DFT results

MnTe (P63/mmc); PBEsol; Fermi-surface average of vF: 3.301 10⁵ m/s; largest local spin magnetic moment μ_spin: 3.744 μB; vs measured: ordered moment 5 μB (NiAs type, for Mn)
cubic InSc₃N₄ (Pm-3m), at 15 GPa; LDA; cell volume per atom: 10.6 Å³ per atom